Calculated properties

ZrZn2Si (P4/mmm); r²SCAN; volume: 15.8 Å³/atom
Pt(NH3)2(OH)Cl·H2O (P21/c); r²SCAN+rVV10; cohesive energy with spin-orbit coupling: 3.56 eV/atom
B$_4$CaF$_2$O$_6$ (P-1, #2); r²SCAN; field gradient Vzz (Ca): -1.14 ×10²¹ V/m²; field gradient's asymmetry (Ca): 0.77; quadrupole coupling size (Ca): 1.13 MHz; highest NQR line (Ca): 0.226 MHz
SrEuBr2F2 (P4mm); r²SCAN+rVV10; electrons per atom (filled shells, F 2p): 5.7; band centre from the valence band top (filled shells, F 2p): -7.46 eV
BHO$_3$Sr (P2$_1$/c, #14); r²SCAN; electron density of states mass: 0.51 m_e; effective density of conduction states at 300 K: 9.2e+18 per cm³; distance to the next conduction band: 1.18 eV; hole mass: 2.8 m_e; hole density of states mass: 6.2 m_e; effective density of valence states at 300 K: 3.8e+20 per cm³
AuLaSn$_2$ (Immm, #71), 119Sn Mössbauer spectroscopy; r²SCAN; mean isomer shift against CaSnO3 or SnO2: 2.04 mm/s
CaPd$_4$Sr$_2$Zn$_3$ (P-4m2, #115); r²SCAN; reflectance (450 nm): 46 %; reflectance (550 nm): 59 %; reflectance (633 nm): 64 %; reflectance (650 nm): 65 %
Al$_{45}$V$_7$ (C2/m, #12); r²SCAN; bulk modulus: 105 GPa